SiOCH model surface of methylated a-SiO<sub>2</sub> (2.8 Si-CH<sub>3</sub>/nm², 1.4 OH/nm²), (tert-butylimido)tris(dimethylamido)tantalum adsorbed on a full inhibitor layer of (dimethylamino)trimethylsilane (bound by SiMe3(NMe2) + H* → SiC3H9* + C2H7N; 0.7 per nm²), slab cell with a surface area of 1.45 nm² / transition-state theory on ωB97M-V//r2SCAN+rVV10 (remark: not checked against measurements; one patch of a glass that a learned potential made; the slab may have a lower form; with estimated vibrations) / Arrhenius activation energy of molecular desorption at 250 °C: 0.95 eV / log10 of the molecular desorption rate constant in s⁻¹ at 150 °C: 8.4 / log10 of the molecular desorption rate constant in s⁻¹ at 250 °C: 10.6 / log10 of the molecular desorption rate constant in s⁻¹ at 350 °C: 12.0
the second transition state in the aqueous cleavage of the Si-O bond of SiF3-OSi(OH)3 (a cluster model of SiO2) by H3PO4, 3 further explicit waters, etchant at 1 mol/L, associative path; at this point: Si-O forms / ωB97M-V/SMD//B3LYP-D4 / WBI of the Si–O bond to the leaving group: 0.64 / IAO charge on the central Si atom: 2.01 e / leaving O atom charge (IAO): -1.03 e / Wiberg bond order of the Si–O bond being formed: 0.07
F on O's site in amorphous In-Zn oxide (In:Zn = 2:1), at an O site originally bonded to Zn at 1.89 Å, Zn at 1.98 Å, In at 2.15 Å, In at 2.18 Å / DFT (r2SCAN) (remark: a learned potential made the glass; not checked against measurements; one site in one model; in a larger cell the conduction band may take its electrons) / (+1/-1) level's depth below the conduction band minimum: -1.33 eV
amorphous InGaZnO4, Ga atom (bonded to 4 O; 3.44 Å from the defect) at an O vacancy holding one H (charge +1; as H on metal; the missing O was bonded to 3 In and 1 Zn; nearest metals Zn at 1.9 Å, In at 2.0 Å, In at 2.4 Å, In at 2.4 Å and Ga at 3.5 Å) / LAK on r2SCAN geometries (remark: such values missed their lab check; a learned potential made the glass) / C_Q(⁷¹Ga): 11.9 MHz
Sn_W-V_S defect pair in a free-standing 2H-WS<sub>2</sub> monolayer / hybrid DFT (HSE06) (remark: not checked against measurements) / binding energy E<sub>b</sub> (neutral defects, energy released on pairing): 1.27 eV
V_N defect in the interface region of Si<sub>3</sub>N<sub>4</sub> on Si(111), interface 2, depth 2.9 Å into a-Si<sub>3</sub>N<sub>4</sub>, 3 silicon neighbors / hybrid DFT (HSE06) (remark: one site in one model; includes a wider rearrangement of the stack; this method missed its lab check) / U_eff = E(q+1) + E(q−1) − 2E(q) at q = 0: -2.17 eV
2H-MoS<sub>2</sub> (P6<sub>3</sub>/mmc, #194), oxygen–tantalum defect pair (O<sub>S</sub>–Ta<sub>Mo</sub>), 2H polytype, at the measured lattice, charge -1, Cs symmetry, local vibrational mode: the 2nd highest of 3 / DFT (PBEsol) (remark: may lie within the host's longitudinal optical band) / harmonic wavenumber ν̃: 487 cm-1
Sr adatom on a free-standing 1T-SnS<sub>2</sub> monolayer containing a single top-layer S vacancy / r2SCAN+rVV10 (remark: this method missed its lab check) / binding energy at the most stable site, relative to the free atom (positive = bound): 5.27 eV / energy relative to bulk Sr at its deepest site: -3.29 eV / energy at the most stable site relative to an adatom on the pristine sheet: -1.28 eV